* β-Si3N4(0001) bearing 6.0 NH2 groups and 6.0 NH groups per nm², reaction N-H* + SiMe2(NMe2)2 → N-SiMe(NMe2)2* + CH4 (first ligand exchange), lateral cell area of 1.50 nm²: ωB97M-V//r²SCAN+rVV10 (remark: r2SCAN+rVV10 missed its lab check on barriers) surface reaction barrier from the adsorbed reactant, E_act 2.71 eV, E_TS relative to separated reactants 2.06 eV, E_b,rev referenced to the adsorbed products 3.46 eV, energetic span of the reaction path, desorption included (largest rise from any state to a later one) 2.71 eV
* clean Si(001)-2×1, calculated in a cell of four dimers, reaction Si2H6(g) → Si2H5* + H* (dissociative adsorption) at the two atoms of one dimer (bare Si and bare Si), 1.18 nm² cell: rev-vdW-DF2//r²SCAN+rVV10 (remark: r2SCAN+rVV10 missed its lab check on barriers) surface reaction barrier from the adsorbed reactant, E_act 0.17 eV, E_TS relative to separated reactants -0.35 eV, energy barrier of the reverse step 1.96 eV, overall activation energy, largest rise from any state to a later one 0.17 eV